Calculated properties

aqueous oxidation of the Si-H bond of Si(NH2)3-H (a cluster model of hydrogen-rich nitride or polysilazane) by peracetic acid, multistep oxidation in 1 M etchant with 3 extra explicit solvent waters by LC-ωPBE-D3(BJ)/SMD//B3LYP-D4 (remark: this method missed its lab check) -> ΔG(separated reactants → reactant complex) at 25 °C 10.6 kJ mol⁻¹, Gibbs energy of the addition intermediate at 25 °C measured from the isolated reactants -23.4 kJ mol⁻¹, TS2 free energy at 25 °C referenced to infinitely separated reactants (H-O bond making, Si-H and O-O bond breaking) 46.0 kJ mol⁻¹, ΔG(separated reactants → product complex) at 25 °C -532.9 kJ mol⁻¹
AsH3 on the bare surface of amorphous InGaZnO4, molecular adsorbate, areal density 0.86 nm⁻² by r2SCAN+rVV10 (remark: one small patch, and a learned potential made the glass) -> substrate deformation energy E_def,sub 0.24 eV, E(adsorbate in adsorbed geometry) − E(relaxed free adsorbate) 0.10 eV, adsorbate-surface interaction energy E_int at the adsorbed geometry -1.34 eV, nonlocal dispersion contribution to the adsorption energy -0.17 eV, ΔZPE_ads 0.07 eV, highest harmonic wavenumber of the adsorbate 2312 cm^-1
clean α-Al2O3(0001) surface, Mo atom (in Cl4Mo; bonded to 4 Cl, and to 3 O of the surface) of the adsorbed product of the step MoCl5 → MoCl4* + Cl*, surface coverage 0.73 nm⁻² by r2SCAN on r2SCAN+rVV10 geometries (remark: the product may have lower forms) -> Bader charge on Mo in the ground state 2.22 e, Mo local magnetic moment (spin part, ground state) 0.85 μB
intermetallic LaAuSn in P6_3mc, hexagonal, r2SCAN lattice parameters and atomic positions by r2SCAN + Boltzmann transport with a constant mean free path (remark: this method missed its lab check; its Fermi surface is small, so slight doping could change this greatly) -> initial slope dρ_H/dB of the ordinary Hall resistivity for B ∥ a at 295 K (negative if electron-like) 2.21 ×10⁻¹⁰ m³/C, normal Hall coefficient at 295 K in a weak magnetic field parallel to c (negative for n-type conduction) 273 ×10⁻¹⁰ m³/C, directional mean of the ordinary Hall coefficient for ω_cτ ≪ 1 at 295 K (R_H < 0 for electrons) 92.5 ×10⁻¹⁰ m³/C